Calculated properties

When aqueous [Cu(C2H4N4)(OH)] (linear, singlet, ligand bound by 1 ring N, protonated at ring N; ligand, in any protonation state: 3-amino-1,2,4-triazole) is calculated with ωB97M-V/SMD//B3LYP-D4 with no outer waters, the E(HOMO) is -8.919 eV, the LUMO energy (may be a diffuse state) is 0.830 eV, the continuum solvation energy is -121.5 kJ/mol and the molecular dipole moment is 11.74 D.

We ran ωB97M-V/SMD//B3LYP-D4 with no outer waters on the aqueous [Zn(NH3)2(OH)(H2O)2]⁺ ion (TBP geometry, singlet) and found that its E(HOMO) is -10.078 eV, its LUMO energy (may be a diffuse state) is 0.612 eV, its continuum solvation energy is -362.6 kJ/mol and its dipole moment relative to the centre of mass is 12.71 D.

We ran ωB97M-V/SMD//B3LYP-D4 with no outer waters on [Sn(C2H6O7P2)(OH)2(H2O)2] dissolved in water (octahedral, singlet, ligand bound by 2 phosphoryl O, protonated at alcohol O and phosphoryl O ×2; ligand, in any protonation state: 1-hydroxyethane-1,1-diphosphonate) and found that its E(HOMO) is -9.968 eV, its LUMO energy (may be a diffuse state) is 0.133 eV, its continuum solvation energy is -207.1 kJ/mol and its molecular dipole moment is 14.74 D.

When aqueous [Ta(H2PO4)2(OH)3(H2O)] (octahedral, singlet, ligand bound by 2 phosphoryl O, protonated at phosphoryl O ×4; ligand, in any protonation state: phosphate) is calculated with ωB97M-V/SMD//B3LYP-D4 with no outer waters, the E(HOMO) is -10.957 eV, the LUMO energy (may be a diffuse state) is 0.580 eV, the continuum solvation energy is -178.3 kJ/mol and the molecular dipole moment is 11.73 D.

We ran ωB97M-V/SMD//B3LYP-D4 with no outer waters on aqueous-phase [Ru(NH2OH)3(H2O)3]3+ (octahedral, doublet, ligand bound by 2 O on N and 1 amine N, protonated at O on N and amine N ×2; ligand, in any protonation state: hydroxylamine) and found that its E(HOMO) is -9.999 eV, its LUMO energy (may be a diffuse state) is -0.999 eV, its continuum solvation energy is -1790.7 kJ/mol and its dipole moment relative to the centre of mass is 8.56 D.

When aqueous-phase [Au(NH3)(H2O)3]3+ (square planar, spin multiplicity 1) is calculated with ωB97M-V/SMD//B3LYP-D4 with no outer waters, the E(HOMO) is -13.829 eV, the LUMO energy (may be a diffuse state) is -2.822 eV, the continuum solvation energy is -2116.1 kJ/mol and the dipole moment relative to the centre of mass is 2.79 D.

When HO2⁻ in water (singlet, protonated at O; ligand, in any protonation state: peroxide) is calculated with ωB97M-V/SMD//B3LYP-D4 with no outer waters, the E(HOMO) is -8.121 eV, the LUMO energy (may be a diffuse state) is 1.699 eV, the continuum solvation energy is -365.7 kJ/mol and the dipole moment relative to the centre of mass is 3.72 D.

We ran ωB97M-V/SMD//B3LYP-D4 with no outer waters on [Mn(C2H3N3)(H2O)5]²⁺ in aqueous solution (octahedral, sextet, ligand bound by 1 ring N, protonated at ring N; ligand, in any protonation state: 1,2,4-triazole) and found that its E(HOMO) is -9.607 eV, its LUMO energy (may be a diffuse state) is 0.390 eV, its continuum solvation energy is -794.1 kJ/mol and its dipole moment relative to the centre of mass is 4.30 D.

We ran ωB97M-V/SMD//B3LYP-D4 with no outer waters on [Hf(C2H3O2)(OH)5]²⁻(aq) (distorted pentagonal bipyramidal, singlet, ligand bound by 2 carboxyl O; ligand, in any protonation state: acetate) and found that its E(HOMO) is -9.858 eV, its LUMO energy (may be a diffuse state) is 0.929 eV, its continuum solvation energy is -907.5 kJ/mol and its dipole moment relative to the centre of mass is 8.19 D.

We ran ωB97M-V/SMD//B3LYP-D4 with no outer waters on [AgCl3]²⁻(aq) (trigonal planar, singlet) and found that its E(HOMO) is -8.457 eV, its LUMO energy (may be a diffuse state) is 0.759 eV, its continuum solvation energy is -715.9 kJ/mol and its dipole moment relative to the centre of mass is 0.04 D.

When aqueous [Ru(HO2)3(H2O)3] (octahedral, doublet, ligand bound by 3 O, protonated at O ×3; ligand, in any protonation state: peroxide) is calculated with ωB97M-V/SMD//B3LYP-D4 with no outer waters, the E(HOMO) is -8.326 eV, the LUMO energy (may be a diffuse state) is 0.354 eV, the continuum solvation energy is -168.5 kJ/mol and the molecular dipole moment is 8.75 D.

When the aqueous [Zn(C3H3O4)(H2O)5]⁺ ion (octahedral, singlet, ligand bound by 1 carboxyl O, protonated at carboxyl O; ligand, in any protonation state: malonate) is calculated with ωB97M-V/SMD//B3LYP-D4 with no outer waters, the E(HOMO) is -10.503 eV, the LUMO energy (may be a diffuse state) is 0.395 eV, the continuum solvation energy is -346.2 kJ/mol and the dipole moment relative to the centre of mass is 13.47 D.

We ran ωB97M-V/SMD//B3LYP-D4 with no outer waters on [CrO2(OH)2] dissolved in water (tetrahedral coordination, spin singlet) and found that its E(HOMO) is -11.631 eV, its LUMO energy (may be a diffuse state) is -1.457 eV, its continuum solvation energy is -52.8 kJ/mol and its molecular dipole moment is 4.90 D.

We ran ωB97M-V/SMD//B3LYP-D4 with no outer waters on aqueous [WO2(C9H6NO)(OH)(H2O)] (distorted octahedral, singlet, ligand bound by 1 phenolic O and 1 ring N; ligand, in any protonation state: 8-hydroxyquinolinate) and found that its E(HOMO) is -8.368 eV, its LUMO energy (may be a diffuse state) is -0.250 eV, its continuum solvation energy is -132.1 kJ/mol and its molecular dipole moment is 16.14 D.

We ran ωB97M-V/SMD//B3LYP-D4 with no outer waters on [Y(HO2)2(OH)(H2O)3] dissolved in water (distorted dodecahedral, singlet, ligand bound by 2 O and 2 OH, protonated at coordinated O ×2; ligand, in any protonation state: peroxide) and found that its E(HOMO) is -9.550 eV, its LUMO energy (may be a diffuse state) is 0.549 eV, its continuum solvation energy is -263.9 kJ/mol and its molecular dipole moment is 17.26 D.

We ran ωB97M-V/SMD//B3LYP-D4 with no outer waters on [CrCl5(H2O)]²⁻(aq) (octahedral, S = 3/2) and found that its E(HOMO) is -8.892 eV, its LUMO energy (may be a diffuse state) is 0.014 eV, its continuum solvation energy is -722.8 kJ/mol and its dipole moment relative to the centre of mass is 7.17 D.

When [MnO3(OH)] dissolved in water (tetrahedral coordination, spin singlet) is calculated with ωB97M-V/SMD//B3LYP-D4 with no outer waters, the E(HOMO) is -11.820 eV, the LUMO energy (may be a diffuse state) is -2.801 eV, the continuum solvation energy is -30.7 kJ/mol and the molecular dipole moment is 2.71 D.

When the aqueous [GaCl2(H2O)4]⁺ ion (S = 0 state in an octahedral environment) is calculated with ωB97M-V/SMD//B3LYP-D4 with no outer waters, the E(HOMO) is -11.003 eV, the LUMO energy (may be a diffuse state) is 0.222 eV, the continuum solvation energy is -319.5 kJ/mol and the dipole moment relative to the centre of mass is 0.07 D.

We ran ωB97M-V/SMD//B3LYP-D4 with no outer waters on aqueous-phase [In(NH3)(H2O)5]3+ (S = 0 state in an octahedral environment) and found that its E(HOMO) is -12.706 eV, its LUMO energy (may be a diffuse state) is -0.199 eV, its continuum solvation energy is -1935.2 kJ/mol and its dipole moment relative to the centre of mass is 4.77 D.

When aqueous C4H16N3³⁺ (singlet, protonated at amine N ×3; ligand, in any protonation state: diethylenetriamine) is calculated with ωB97M-V/SMD//B3LYP-D4 with no outer waters, the E(HOMO) is -13.125 eV, the LUMO energy (may be a diffuse state) is 0.851 eV, the continuum solvation energy is -1824.6 kJ/mol and the dipole moment relative to the centre of mass is 3.74 D.

We ran ωB97M-V/SMD//B3LYP-D4 with no outer waters on aqueous [Hg(OH)2(H2O)] (T-shaped, singlet) and found that its E(HOMO) is -10.406 eV, its LUMO energy (may be a diffuse state) is 0.484 eV, its continuum solvation energy is -86.6 kJ/mol and its molecular dipole moment is 2.95 D.

When aqueous [Hf(NO3)(OH)(H2O)5]²⁺ (dodecahedral, singlet, ligand bound by 2 O; ligand, in any protonation state: nitrate) is calculated with ωB97M-V/SMD//B3LYP-D4 with no outer waters, the E(HOMO) is -11.487 eV, the LUMO energy (may be a diffuse state) is 0.107 eV, the continuum solvation energy is -1029.4 kJ/mol and the dipole moment relative to the centre of mass is 21.76 D.

When [InF2(OH)(H2O)3] dissolved in water (S = 0 state in an octahedral environment) is calculated with ωB97M-V/SMD//B3LYP-D4 with no outer waters, the E(HOMO) is -10.644 eV, the LUMO energy (may be a diffuse state) is 0.189 eV, the continuum solvation energy is -202.4 kJ/mol and the molecular dipole moment is 11.69 D.

We ran ωB97M-V/SMD//B3LYP-D4 with no outer waters on [Si(C2H4NO2)(OH)5]²⁻(aq) (octahedral, singlet, ligand bound by 1 amine N; ligand, in any protonation state: glycinate) and found that its E(HOMO) is -9.480 eV, its LUMO energy (may be a diffuse state) is 0.925 eV, its continuum solvation energy is -869.0 kJ/mol and its dipole moment relative to the centre of mass is 9.31 D.

When the aqueous [CoF2(H2O)4]⁺ ion (S = 0 state in an octahedral environment) is calculated with ωB97M-V/SMD//B3LYP-D4 with no outer waters, the E(HOMO) is -11.761 eV, the LUMO energy (may be a diffuse state) is -0.747 eV, the continuum solvation energy is -371.1 kJ/mol and the dipole moment relative to the centre of mass is 5.05 D.

We ran ωB97M-V/SMD//B3LYP-D4 with no outer waters on [MoCl(H2O)5]²⁺ in aqueous solution (octahedral, S = 3/2) and found that its E(HOMO) is -9.167 eV, its LUMO energy (may be a diffuse state) is 0.277 eV, its continuum solvation energy is -1019.2 kJ/mol and its dipole moment relative to the centre of mass is 16.89 D.

We ran ωB97M-V/SMD//B3LYP-D4 with no outer waters on aqueous [Ga(C2HO4)(H2O)5]²⁺ (octahedral, singlet, ligand bound by 1 carboxyl O, protonated at carboxyl O; ligand, in any protonation state: oxalate) and found that its E(HOMO) is -10.779 eV, its LUMO energy (may be a diffuse state) is 0.192 eV, its continuum solvation energy is -1077.9 kJ/mol and its dipole moment relative to the centre of mass is 26.34 D.

When [B(C2H4NO2)(OH)3]- in aqueous media (tetrahedral, singlet, ligand bound by 1 amine N; ligand, in any protonation state: glycinate) is calculated with ωB97M-V/SMD//B3LYP-D4 with no outer waters, the E(HOMO) is -9.830 eV, the LUMO energy (may be a diffuse state) is 0.810 eV, the continuum solvation energy is -335.4 kJ/mol and the dipole moment relative to the centre of mass is 11.83 D.

We ran ωB97M-V/SMD//B3LYP-D4 with no outer waters on [CeF5(H2O)2]- in aqueous media (pent. bipyramidal, mult. = 1) and found that its E(HOMO) is -11.837 eV, its LUMO energy (may be a diffuse state) is -0.793 eV, its continuum solvation energy is -313.0 kJ/mol and its dipole moment relative to the centre of mass is 6.62 D.

We ran ωB97M-V/SMD//B3LYP-D4 with no outer waters on [Ti(C3H6NO3)(OH)3(H2O)] dissolved in water (distorted octahedral, singlet, ligand bound by 1 amine N and 1 carboxyl O, protonated at alcohol O; ligand, in any protonation state: L-serinate) and found that its E(HOMO) is -10.267 eV, its LUMO energy (may be a diffuse state) is 0.600 eV, its continuum solvation energy is -183.6 kJ/mol and its molecular dipole moment is 15.57 D.

When the aqueous [Ru(C6H4N3)(H2O)5]⁺ ion (octahedral, singlet, ligand bound by 1 ring N; ligand, in any protonation state: benzotriazole) is calculated with ωB97M-V/SMD//B3LYP-D4 with no outer waters, the E(HOMO) is -7.783 eV, the LUMO energy (may be a diffuse state) is 0.496 eV, the continuum solvation energy is -314.8 kJ/mol and the dipole moment relative to the centre of mass is 13.19 D.

When [VO(C2O4)(OH)(H2O)2] dissolved in water (distorted octahedral, singlet, ligand bound by 2 carboxyl O; ligand, in any protonation state: oxalate) is calculated with ωB97M-V/SMD//B3LYP-D4 with no outer waters, the E(HOMO) is -10.350 eV, the LUMO energy (may be a diffuse state) is -1.367 eV, the continuum solvation energy is -193.6 kJ/mol and the molecular dipole moment is 17.57 D.